Task: estimate the LAK on r2SCAN geometries result for an O atom (neighbours In at 2.09 Å (which has 5 O), In at 2.12 Å (5 O), In at 2.15 Å (4 O); 2.46 Å from the defect) at an O vacancy (charge 0; the missing O was bonded to 3 In; nearest metals In at 1.7 Å, In at 1.9 Å, In at 2.0 Å, Zn at 3.1 Å and Zn at 3.4 Å) in amorphous InGaZnO4 of low density (4.75 g/cm³) (remark: such values missed their lab check; a learned potential made the glass).
Answer: C_Q(¹⁷O) 3.63 MHz and electric field gradient asymmetry parameter 0.66

Task: estimate the HSE06 on r2SCAN geometries result for an O atom (bonded to 4 Zn; 3.57 Å from the defect) at interstitial H (charge -1; as a hydroxyl; nearest metals Zn at 2.4 Å, In at 2.6 Å, In at 2.8 Å, In at 2.9 Å and In at 3.1 Å) in amorphous indium gallium zinc oxide with an atomic ratio of In:Ga:Zn = 5:1:6 (remark: such values missed their lab check; a learned potential made the glass; metals trap two of the electrons, and in HSE06 such forms are almost never as stable as charge +1; includes a lasting rearrangement of the glass).
Answer: C_Q(¹⁷O) 1.58 MHz